the reaction SiBrI3* → SiBrI2* + I* on Si-terminated TaSi2(10-12); harmonic transition-state theory on r²SCAN+rVV10//rev-vdW-DF2 (remark: the same calculation in rev-vdW-DF2 missed its lab check on barriers); log₁₀ of the forward rate constant k_f (s⁻¹) at 200 °C 10.0; log₁₀ of the forward rate constant k_f (s⁻¹) at 300 °C 10.5; log₁₀ of the forward rate constant k_f (s⁻¹) at 400 °C 10.8; log10 of the fraction of gas-phase collisions with the surface that lead to reaction at 300 °C -1.1
bond scission of adsorbed CH2NCH that gives CH2NC* and H* on copper (111); harmonic transition-state theory on RPBE//rev-vdW-DF2; log₁₀ of the forward rate constant k_f (s⁻¹) at 200 °C 8.1; log₁₀ of the forward rate constant k_f (s⁻¹) at 300 °C 9.2; log₁₀ of the forward rate constant k_f (s⁻¹) at 400 °C 10.0; log10 of the site-normalized backward rate constant in s⁻¹ at unit coverages, 300 °C 6.1
*NH3 → *NH2 + *H on CH2CHCH2*-precovered Rh(111), 2.0 CH2CHCH2* nm⁻², simulation cell of 1.01 nm² in the surface plane; optB88-vdW//rev-vdW-DF2 (remark: the same calculation in rev-vdW-DF2 missed its lab check on clean surfaces' barriers); forward activation barrier from the adsorbed reactant 1.33 eV; reverse barrier referenced to the products adsorbed separately 1.26 eV; transition-state level on the energy profile, with the gas-phase reactant as zero 0.42 eV; TS energy shift, covered minus clean surface, gas-referenced 0.12 eV
process Br2 + Te(GeH3)(GeH2OH) → TeBr(GeH3) + GeH2Br(OH) in the aqueous phase, 1 molar in pure water, molecules treated as undissociated, explicit solvent omitted; r²SCAN-D4/SMD//B3LYP-D4 (remark: checked against only a few measurements); Gibbs free energy of reaction at 25 °C -149.0 kJ/mol